{"formula": "layered hexagonal AlN alloyed with In (8.33% of the cation sublattice), flat layers imposed", "case": "clamped to the wurtzite phase's (0001) plane at +1% biaxial strain, one quasi-random Al44In4N48 cell", "xc": "LDA", "remark": "not checked against measurements", "energy difference from the wurtzite film, E − E_film(wurtzite) [meV per formula unit]": 371.9}
{"formula": "the gas-phase dissociative ionization e⁻ + BOF → BF⁺ + O + 2 e⁻", "xc": "r2SCAN-D4//ωB97X-D3(BJ)", "remark": "not checked against measurements", "reaction threshold energy from thermochemistry at 0 K [eV]": 18.30}
{"formula": "B1 MgO", "case": "interstitial O, charge +1, spin 1/2, about C2h symmetry, nucleus: O with 6 Mg at 2.09 to 2.17 Å, 2.43 Å from the atom with the most spin, mean of 2 alike", "xc": "DD-PBE0 on HSE06 geometries", "¹⁷O isotropic hyperfine coupling constant [MHz]": -6.52, "b(¹⁷O) in A∥ = a + 2b [MHz]": -5.97, "¹⁷O C_Q [MHz]": -0.54, "spin-up minus spin-down electron count in the atom's Voronoi cell [electrons]": 0.033}
{"formula": "cluster of 6 Al atoms on a WSe2 monolayer", "case": "lowest form found, unreacted with the surface", "xc": "rev-vdW-DF2", "remark": "the same calculation in r2SCAN+rVV10 missed its lab check", "energy gain per atom on clustering of isolated adatoms (positive if clustering is favorable) [eV]": 1.08, "E_(N−1) + E_1 − E_N (adsorbed clusters and isolated adatom) [eV]": 1.93, "energy per atom relative to the bulk metal [eV]": 1.20, "energy released per atom on forming the adsorbed cluster from free gas-phase atoms (positive if exothermic) [eV]": 2.15, "energy to split into supported clusters of 4 and 2 atoms [eV]": 2.45, "energy to split into supported clusters of 3 and 3 atoms [eV]": 3.15}
{"formula": "amorphous In-Zn-O with In:Zn = 5:1", "case": "In atom (bonded to 5 O at 2.05 to 2.26 Å), defect-free, quenched sample 2", "xc": "LAK on r2SCAN geometries", "remark": "such values missed their lab check, which had only other elements; a learned potential made the glass", "¹¹⁵In quadrupolar coupling constant C_Q [MHz]": -155}
{"formula": "CH3C(CH3)CH3_ads → CH3C(CH2)CH3_ads + H_ads on silicon-terminated tetragonal WSi2(112)", "xc": "harmonic transition-state theory on rev-vdW-DF2", "remark": "this method missed its lab check on barriers", "log10 of the forward rate coefficient in s⁻¹ at 200 °C": -5.0, "log10 of the forward rate coefficient in s⁻¹ at 300 °C": -2.0, "log10 of the forward rate coefficient in s⁻¹ at 400 °C": 0.2, "log10 of the reverse rate constant in s⁻¹ at 300 °C, per site at unit coverages": 0.1}
{"formula": "HfI4 adsorbed on the bare (110) facet of W", "case": "coverage 0.88 per nm², intact", "xc": "r2SCAN+rVV10", "remark": "partly dissociated, with a bond stretched by over 18%", "minimum Hf-W distance between adsorbate Hf and surface W [Å]": 2.75, "minimum I-W distance between adsorbate I and surface W [Å]": 2.89, "largest Hf-I bond length change, adsorbed minus free molecule [Å]": 0.537}
{"formula": "single Bi atom on freestanding monolayer 1H-WS2 with one W and three adjacent S atoms removed from the upper face", "xc": "rev-vdW-DF2 on r2SCAN+rVV10 geometries", "remark": "the same calculation in r2SCAN+rVV10 missed its lab check", "binding strength at the deepest site, measured from the isolated atom (positive if bound) [eV]": 2.51, "saddle-point energy for permeation relative to the free atom [eV]": -0.78, "energy at the global minimum site vs. adatom on the pristine sheet [eV]": -2.18, "energy of the penetration transition state referenced to the adatom on the pristine sheet [eV]": -0.45}
{"formula": "the gas-phase reaction CrO2I2 → CrO2I + I", "xc": "ωB97M-V//PBE0-D3(BJ)", "remark": "unsure, as CCSD(T) disagrees", "bond dissociation enthalpy at 298 K [kJ mol⁻¹]": 138.1, "Δ_rG (298 K, 1 bar) [kJ mol⁻¹]": 94, "Δ_rG (500 K, 1 bar) [kJ mol⁻¹]": 65, "Δ_rG (700 K, 1 bar) [kJ mol⁻¹]": 36}
{"formula": "F occupying the oxygen site in amorphous 10:1:1 In-Ga-Zn oxide", "case": "at an O site originally bonded to In at 2.11 Å, In at 2.18 Å, In at 2.20 Å, In at 2.44 Å", "xc": "HSE06 (relaxed in HSE06)", "remark": "a learned potential made the glass; not checked against measurements; one site in one model", "ΔE_rxn of O vacancy filling (½F2 reference, charge 0 → +1, E_F = E_C, negative when favored) [eV]": -4.84}
{"formula": "first intermediate in the aqueous cleavage of the Si-O bond of Si(OH)F2-OSiH3 (a cluster model of SiO2) by HF with H3O⁺", "case": "3 further explicit waters, etchant at 1 mol/L, its parts already together, associative path; at this point: adduct", "xc": "B3LYP-D4/C-PCM", "Si–O distance to the leaving group [Å]": 1.678}
{"formula": "amorphous InGaZnO4 quenched at 270 K/ps", "case": "O atom (bonded to 2 In and 2 Zn; 3.89 Å from the defect) at an O vacancy holding two H (charge +2; as one H on metal and a hydroxyl; the missing O was bonded to 2 Ga and 1 Zn; nearest metals Ga at 1.8 Å, Zn at 1.9 Å, Ga at 2.4 Å, In at 2.8 Å and Zn at 3.6 Å)", "xc": "HSE06 on r2SCAN geometries", "remark": "such values missed their lab check; a learned potential made the glass; includes a lasting rearrangement of the glass", "¹⁷O quadrupolar coupling constant C_Q [MHz]": -3.18}
{"formula": "aqueous half-reaction [Ru(NH3)(H2O)5]⁴⁺ + e⁻ ⇌ [Ru(NH3)(H2O)5]³⁺", "xc": "LC-ωPBE-D3(BJ)/SMD//B3LYP-D4 with no outer waters and a literature proton hydration energy", "remark": "the same calculation in ωB97M-V/SMD missed its lab check; the method's mean absolute error on like measurements is 0.44 V", "standard electrode potential vs SHE [V]": 2.93}
{"formula": "hexagonal close-packed Ti", "case": "Ge–vacancy pair, in the lowest form on its migration path", "xc": "RPBE", "remark": "a rival form or path lies close; the same calculation in PBEsol missed its lab check", "relaxation volume [Å³]": -11.4}
{"formula": "diamond-cubic Ge", "sg": "Fd-3m, No. 227", "case": "substitutional Co dopant, in the growth that favours it most, with chemical potentials relative to the elements of -0.25 eV for Co and 0 eV for Ge", "xc": "r2SCAN with HSE06 band edges", "remark": "an unsure finite-size correction; not checked against measurements", "formation energy in the +1 charge state with the Fermi level at the valence band maximum [eV]": 2.22, "formation energy in the 0 charge state with the Fermi level at the valence band maximum [eV]": 1.79, "formation energy in the -1 charge state with the Fermi level at the valence band maximum [eV]": 2.00, "formation energy in the -2 charge state with the Fermi level at the valence band maximum [eV]": 2.83, "E_form (E_F at midgap) [eV]": 1.63}
{"formula": "amorphous Ta2O5 film with TiN(001) top and bottom electrodes and 5.2 × 10¹⁴ cm⁻² of extra oxygen", "case": "O atom (bonded to 2 Ta at 1.92 to 2.08 Å and 1 Ti at 2.59 Å; 2.4 Å into the amorphous Ta2O5 from the electrode's outer plane) in a stack", "xc": "LAK ΔSCF on r2SCAN geometries", "remark": "atoms' shifts narrowly missed their lab check; one small model of the interface; the oxide's binding energies are probably too high", "O 1s XPS peak position in binding energy (E_F = 0, calibrated to one measured peak) [eV]": 530.62}
{"formula": "an adlayer of CH3C on Si-terminated NbSi2(10-12)", "case": "1.53 nm² cell", "xc": "rev-vdW-DF2", "WF at 4.6 per nm² [eV]": 4.16, "average Bader charge per adsorbate at a coverage of 4.6 nm⁻² [e]": -1.58}
{"formula": "atomic oxygen incorporated interstitially just below the Si-terminated (111) facet of NiSi2", "case": "the most weakly bound atom of an adsorbed layer of 5.9 O atoms/nm² (3 per cell), with the others left on the surface, most stable site up to 2.58 Å deep", "xc": "rev-vdW-DF2", "remark": "this method missed its lab check on pure metals; the layer reconstructs the surface, and other reconstructions may be lower; a whole plane shifted sideways, so it may depend on the slab's size; reference state: metastable, as a structure with a displaced host atom lies lower", "energy with respect to surface-adsorbed O [eV]": 0.89}
{"formula": "aqueous-phase rupture of the Ta–N linkage in TaO(OH)2-NHTaO(OH)2, a molecular model of surface-oxidised tantalum nitride, by water alone", "case": "3 further explicit waters, in pure water, hydrolysis", "xc": "ωB97M-V/C-PCM//B3LYP-D4", "remark": "this method missed its lab check; the metal has fewer neighbors than in many solids, so may react far more easily than its film; the metal may hold too few waters; ωB97M-V's barriers on metals are below measured ones; forms with a further bridge, which can be much lower, were left out", "Δ‡G at 25 °C (greatest increase from the reactants or any preceding local minimum) [kJ mol⁻¹]": 51.0, "log₁₀(k_TST/s⁻¹) per bond (pure H₂O, 25 °C)": 3.9}
{"formula": "amorphous In-Ga-Zn oxide (In:Ga:Zn = 2:1:1)", "case": "O atom (bonded to 4 In at 2.10 to 2.26 Å), defect-free, quenched sample 5", "xc": "r²SCAN", "remark": "such values missed their lab check; a learned potential made the glass; the sign means little, as η is near 1", "¹⁷O quadrupolar coupling constant C_Q [MHz]": 1.84, "EFG tensor asymmetry": 0.95}
{"formula": "OH-terminated amorphous Al2O3 (7.2 OH nm⁻²)", "case": "reaction [C5H5N]* + MoO2Cl2 → [C5H5N]·MoO2Cl2 at a full inhibitor layer of pyridine (bound by pyridine → pyridine*; 0.9 per nm²), 1.11 nm² cell, gas at 10 Pa", "xc": "transition-state theory on ωB97M-V//r2SCAN+rVV10", "remark": "not checked against measurements; one patch of a glass that a learned potential made; the slab has a lower form; with estimated vibrations", "base-10 logarithm of the unimolecular rate constant from the adsorbed state in s⁻¹ at 400 °C": -0.4}
{"formula": "adsorbed (CH3)3In on a bare AlN(10-10) surface", "case": "coverage 1.08 per nm², reacted: split into InCH3 (on N) and 2 × CH3 (on Al), 2 In-C bonds opened", "xc": "rev-vdW-DF2//r2SCAN+rVV10", "remark": "not checked against measurements; other products may be lower", "energy change on reactive adsorption of the gas-phase molecule (negative if exothermic) [eV]": -2.65}
{"formula": "amorphous In-Ga oxide (In:Ga = 1:1)", "case": "O atom (bonded to 2 In and 1 Ga; 2.37 Å from the defect) at interstitial H (charge -1; as a hydroxyl; nearest metals In at 2.4 Å, Ga at 2.5 Å, In at 2.5 Å, In at 2.7 Å and Ga at 3.0 Å)", "xc": "r²SCAN", "remark": "such values missed their lab check; a learned potential made the glass; metals trap two of the electrons, and in HSE06 such forms are almost never as stable as charge +1; includes a lasting rearrangement of the glass", "¹⁷O quadrupolar coupling constant C_Q [MHz]": 5.59, "EFG tensor asymmetry": 0.03}
{"formula": "HfO2 in the tetragonal P42/nmc phase with 3.12% aluminum and 3.12% niobium substitution on the cation sublattice", "case": "stress-free, one quasi-random Hf30AlNbO64 cell", "xc": "r²SCAN", "remark": "not checked against measurements; the tetragonal cell is distorted, and is tetragonal only on average; the cell is held, and may deform if free", "average high-frequency dielectric constant ε_∞": 4.65}
{"formula": "Mg2Ga5", "sg": "I4/mmm, No. 139", "case": "r2SCAN structure", "xc": "PBEsol + Boltzmann transport with a constant mean free path", "remark": "the same calculation in r2SCAN missed its lab check; a component's sign depends on the scattering that is assumed", "normal Hall coefficient at 295 K (low field along a, negative for n-type conduction) [×10⁻¹⁰ m³/C]": 4.82, "ordinary part of the weak-field Hall coefficient at 295 K for H//c (R_H < 0 if electron-like) [×10⁻¹⁰ m³/C]": -0.641, "ordinary ⟨R_H⟩ (295 K, B → 0, orientation average) [×10⁻¹⁰ m³/C]": 3.00}
{"formula": "SiH2N(CH3)2* on Si-terminated CoSi2(111)", "xc": "r2SCAN+rVV10//rev-vdW-DF2", "remark": "the same calculation in rev-vdW-DF2 missed its lab check", "ΔE_f [CH4(g)/NH3(g)/SiH4(g)/H2(g) reference] [eV]": -0.18}
{"formula": "Ti2AlC", "sg": "P63/mmc, No. 194", "case": "Ag incorporated on the Al sublattice", "xc": "optB86b-vdW on r2SCAN geometries", "remark": "not checked against measurements", "heat of solution of silver (references: bulk Ag and bulk Al) [eV]": 1.29}
{"formula": "amorphous oxide with a metal composition of In:Ga:Zn = 1:1:4", "case": "O atom (bonded to 1 Ga and 2 Zn at 1.82 to 2.08 Å), defect-free, quenched sample 1", "xc": "r2SCAN with semicore states", "remark": "such values missed their lab check; a learned potential made the glass", "¹⁷O quadrupolar coupling constant C_Q [MHz]": 3.51}
{"formula": "anatase (TiO2)", "case": "Mn incorporated on the Ti sublattice", "xc": "r²SCAN", "Q_Bader(Mn), q = +3 [e]": 2.13, "Q_Bader(Mn), q = 0 [e]": 2.05, "Q_Bader(Mn), q = -1 [e]": 1.90}
{"formula": "NH2/NH-terminated β-Si3N4(0001) with 6.0 NH2 nm⁻² and 6.0 NH nm⁻²", "case": "Si atom (in C3H7Cl2Si; bonded to C and 2 Cl, and to N of the surface) of the adsorbed product of the step N-H* + Si(nPr)Cl3 → N-Si(nPr)Cl2* + HCl, coverage 0.67 per nm²", "xc": "PBEsol ΔSCF on r2SCAN+rVV10 geometries", "remark": "its lab check passed, but had no case like this; the product may have lower forms", "silicon 2p3/2 ionisation energy referred to the adsorbate-free surface's vacuum level after calibration against a single measured line [eV]": 106.18, "Si 2p3/2 binding energy shift relative to the substrate peak [eV]": 1.63}
{"formula": "an N dangling bond (backed by two Si) with added H near the interface of SiO2 on Si3N4", "case": "0.4 Å into the amorphous Si3N4 from interface 1", "xc": "HSE", "remark": "one site in one model; shallow levels aren't counted; a lower structure may be missing", "equilibrium charge state over the entire bandgap of amorphous Si3N4 [e]": 0.00}
{"formula": "F-43m InP host with carbon incorporated at 3.12% of the phosphorus lattice positions (6.1×10²⁰ cm⁻³)", "case": "periodic array of neutral dopants, at the undoped r2SCAN+rVV10 lattice, no spin-orbit coupling", "xc": "r²SCAN", "remark": "not checked against measurements", "no. of itinerant holes per dopant atom": 1}